Simulation summary

Calculations on substitutional Cu on the Nb site in amorphous NbN (avg. over sites) with PBEsol on r2SCAN geometries (remark: not checked against measurements; a learned potential made the glass; some hops differ from the host atom's; only 2 sites gave a value; sites were chosen for an easy hop of the host's atom) yield a binding energy to a neighbouring Nb vacancy (positive if they attract) of 0.07 eV.